Compound, Space group, System, Functional, Result, experimental value
Sc6Rb7O12, P-62m, spin-unpolarized, r²SCAN+rVV10, density 3.69 g/cm³; cohesive energy 5.45 eV/atom; states at Fermi level 0.054 per eV per atom, -
CoGe2Si2, P4bm, -, r²SCAN, density 5.83 g/cm³; cohesive energy 4.33 eV/atom; states at Fermi level 0.123 per eV per atom, -
Nb3CsO6, P63/mcm, -, r²SCAN, density 4.89 g/cm³; energy above competing phases 59 meV/atom; cohesive energy 6.30 eV/atom, -
Sc4Ta2N7, I4/mmm, -, r²SCAN+rVV10, density 7.17 g/cm³; energy above competing phases 116 meV/atom; cohesive energy 6.97 eV/atom; states at Fermi level 0.11 per eV per atom, -
KSc2B2O2, R-3m, -, r²SCAN+rVV10, density 3.62 g/cm³; energy above competing phases 92 meV/atom; cohesive energy 6.02 eV/atom; states at Fermi level 0.18 per eV per atom, -
CaCdSe2, I41/amd, -, r²SCAN+rVV10, density 5.31 g/cm³; cohesive energy 3.72 eV/atom, -
NaSi3As3, P63/m, -, r²SCAN+rVV10, density 2.89 g/cm³; energy above competing phases 36 meV/atom; cohesive energy 3.76 eV/atom, -
VAl2CuN4, I-42m, -, r²SCAN, density 4.37 g/cm³; energy above competing phases 133 meV/atom; cohesive energy 5.38 eV/atom, -
Zr3C2Sb2, R-3m, -, r²SCAN, density 6.52 g/cm³; energy above competing phases 37 meV/atom; cohesive energy 6.14 eV/atom; states at Fermi level 0.17 per eV per atom, -
CdPb2S3, Pnma, -, r²SCAN+rVV10, density 6.77 g/cm³; energy above competing phases 61 meV/atom; cohesive energy 3.44 eV/atom, -
Li8PbCd3Sn4S15, Pm, -, r²SCAN, density 3.52 g/cm³; cohesive energy 3.40 eV/atom, -
Zn3Na4S5, Pnma, -, r²SCAN, density 3.15 g/cm³; energy above competing phases -5 meV/atom; cohesive energy 3.11 eV/atom, -
W2CsO6F, C2, -, r²SCAN+rVV10, density 6.44 g/cm³; energy above competing phases 0 meV/atom; cohesive energy 6.07 eV/atom, -
Mn6Ge, C2/m, -, r²SCAN, density 6.75 g/cm³; energy above competing phases 34 meV/atom; cohesive energy 3.38 eV/atom; states at Fermi level 0.67 per eV per atom, -
ZnY2F8, P21/c, -, r²SCAN, density 4.84 g/cm³; energy above competing phases 37 meV/atom; cohesive energy 5.45 eV/atom, -
Ga2CuLiO4, P-3m1, -, r²SCAN, density 5.79 g/cm³; energy above competing phases 26 meV/atom; cohesive energy 4.66 eV/atom, -
MgLaBaSbO6, Pc, -, PBEsol, density 6.60 g/cm³, -
WY4N4, P4/nmm, -, r²SCAN, density 7.41 g/cm³; energy above competing phases 56 meV/atom; cohesive energy 6.53 eV/atom; states at Fermi level 0.13 per eV per atom, -
Pt7Hf6ScGe7, Imm2, -, r²SCAN, density 12.24 g/cm³; energy above competing phases 18 meV/atom; cohesive energy 6.26 eV/atom; states at Fermi level 0.26 per eV per atom, -
NpHO, R-3m, -, r²SCAN, density 10.04 g/cm³; energy above competing phases -42 meV/atom; cohesive energy 5.39 eV/atom, -
NaHoTi2O6, P21/m, -, r²SCAN, density 5.79 g/cm³; energy above competing phases 26 meV/atom, -
MoBi23As8Te24, Cm, -, r²SCAN+rVV10, density 7.63 g/cm³; energy above competing phases 101 meV/atom; cohesive energy 2.78 eV/atom; states at Fermi level 0.00 per eV per atom, -
RuSrLi2Si, P4/nmm, -, r²SCAN, density 3.32 g/cm³; energy above competing phases 13 meV/atom; cohesive energy 3.56 eV/atom; states at Fermi level 0.40 per eV per atom, -
Co2Bi2O7, Fd-3m, -, r²SCAN, density 8.71 g/cm³; energy above competing phases 81 meV/atom; cohesive energy 4.21 eV/atom, -
CaTl2Te2, R-3m, -, optB86b-vdW, density 6.79 g/cm³; energy above competing phases 40 meV/atom, -
SrIr4Ge4, P4/mmm, -, r²SCAN, density 10.54 g/cm³; cohesive energy 5.50 eV/atom; states at Fermi level 0.454 per eV per atom, -
Th4La2Ca3Sb9, Immm, -, r²SCAN, density 6.70 g/cm³; cohesive energy 4.66 eV/atom; states at Fermi level 0.20 per eV per atom, -
OsMnHf2, Fm-3m, -, r²SCAN, density 14.68 g/cm³; energy above competing phases 64 meV/atom; cohesive energy 6.41 eV/atom; states at Fermi level 0.56 per eV per atom, -
MgLu2O4, Fd-3m, -, r²SCAN, density 7.70 g/cm³; energy above competing phases 135 meV/atom; cohesive energy 6.58 eV/atom, -
Y32ON31, Pm-3m, spin-unpolarized, r²SCAN, density 5.84 g/cm³; cohesive energy 6.44 eV/atom; states at Fermi level 0.059 per eV per atom, -
BiPb2RbSe4, R-3m, -, r²SCAN, density 6.79 g/cm³; energy above competing phases 4 meV/atom; cohesive energy 3.13 eV/atom, -
SO3, I-42d, -, r²SCAN, density 2.22 g/cm³; energy above competing phases 6 meV/atom; cohesive energy 3.98 eV/atom, "SO3 (phase not stated): cohesive energy = 1480.8 kJ/mol, or 3.8369 eV per atom (enthalpy of atomisation at 298.15 K); SO3 (γ, Pna21): density = 2.29 g/cm³"